HSE12s run on Hg2ZnTe3 (P3m1) finished: calculated VBM–CBM gap = 0.53 eV
HSE06 run on NbRhAu (I4mm), neutral Nb vacancy, 27-atom cell, from the pure elements (remark: doubtful: it includes the strain energy of another functional's geometry) finished: formation energy E_f = 2.27 eV
r2SCAN run on pyrite-type CdSe2 (Pa-3), neutral Se_Cd, 24 atoms per supercell finished: average outward displacement of the defect's nearest neighbors = 0.003 Å, displacement d_max of the most displaced host atom = 0.027 Å
r²SCAN+rVV10 run on YRh2NiB (P2/m) finished: density of states within about 0.4 eV of the Fermi energy = 0.140 states/eV per atom